crystal & space group & case & functional & remark & electron work function [eV] \\
\hline
Zr3AlN (zirconium aluminum nitride) & Cmcm & (110) face, 6.4 Å thick & r2SCAN & - & 3.39 \\
TaNiB (tantalum nickel boride) & Cmcm & (001) face, 6.1 Å thick & PBEsol & - & 4.48 \\
intermetallic YPdNiIn & F-43m & (110) face, 4.6 Å thick & r2SCAN & - & 3.15 \\
intermetallic Ti2Ga3 & P4/m & (100) face, 15.5 Å thick & PBEsol & - & 4.13 \\
Sc4FeRh3 & I4/mmm & (100) surface, 11.2 Å film & r2SCAN & doubtful: the cell isn't fully relaxed & 4.05 \\
Ca3Ni2Ga4 & C2/m & (010) surface, 4.3 Å film & LDA & - & 3.04 \\
LaY4Al2 & R-3m & (10-11) surface, 13.5 Å film & HSE12s & - & 3.06 \\
intermetallic Ir4RhAl5 & P4/mmm & (110) face, 6.3 Å thick & LDA & - & 5.15 \\
YAuSi (yttrium gold silicide) & - & (001)-oriented film, thickness t ≈ 12 Å (ordered-cell indices), Gd substitution at the outermost Y sites & r2SCAN & - & 3.06 \\
intermetallic SrPdIn & Pnma & (001) face, 12.7 Å thick & vdW-DF-cx & - & 1.89 \\
intermetallic BaMg2Au & R3m & (11-20) face, 7.2 Å thick & HISS & - & 2.50 \\
LaAlGe2 (lanthanum aluminum germanide) & - & (001)-oriented film, thickness t ≈ 7 Å (ordered-cell indices), Sn substitution at the outermost Al sites & rMS-RPBEl & - & 3.86 \\
Sn3AsTe2 & - & (110)-oriented film, thickness t ≈ 12 Å (ordered-cell indices), Ti substitution at the outermost Sn sites & r2SCAN & - & 4.11 \\
intermetallic FeCo5Ga4 & P4/mmm & (110) face, 8.0 Å thick & HSE06 & doubtful & 4.52 \\
CaAuIn & Pnma & (100) surface, 14.6 Å film & r2SCAN & - & 2.81 \\
YbCeSe3 & Cmcm & (110) surface, 15.2 Å film & PBEsol & doubtful & 4.58 \\
MnFeAs & F-43m & (110) surface, 9.6 Å film & LDA & doubtful & 4.84 \\
C54 TiGe2 & Fddd & (010) face, 10.7 Å thick & r2SCAN & - & 4.68 \\
AgIn8 & I4/mmm & (100) surface, 14.7 Å film & PBEsol & - & 3.97 \\
intermetallic BaSr2Au6 & P6/mmm & (10-10) face, 21.4 Å thick & N12 & - & 3.30 \\
HfZrTa2Si2 & - & (100) film, about 8 Å thick, with V for the outermost Ta & HISS & - & 4.19 \\
MgNiP (magnesium nickel phosphide) & P4/nmm & (100) face, 9.4 Å thick & LDA & - & 4.39 \\
Ni4Zn3Ge (nickel zinc germanide) & I4/mmm & (100) face, 3.8 Å thick & HISS & doubtful & 4.42 \\
intermetallic Ni2Sn3 & - & (0001)-oriented film, ca. 12 Å thick, outermost tin exchanged for aluminum & r2SCAN & - & 4.51 \\
L21 TiMn2Al & - & (110) face, 6.2 Å thick & PBEsol & doubtful & 4.70 \\
intermetallic MgIn2 & P-62m & (10-10) face, 9.7 Å thick & PBEsol & - & 3.68 \\
TiRh2Sn & I4/mmm & (100) surface, 8.2 Å film & HSE06 & - & 4.22 \\
intermetallic Zr3Co2Cu3 & P-62m & (10-10) face, 17.0 Å thick & r2SCAN & - & 3.71 \\
intermetallic BaSr3Zn2 & C2/m & (110) face, 4.3 Å thick & HSE06 & - & 2.34 \\
intermetallic BaNiGa3 & I4mm & (100) face, 11.0 Å thick & r²SCAN+rVV10 & - & 3.40 \\
Ta2WMn & Pmma & (001) surface, 8.8 Å film & BEEF-vdW & - & 5.04 \\
PtGeTe & Pca2_1 & (100) face, 12.5 Å thick & HSE03 & - & 4.77 \\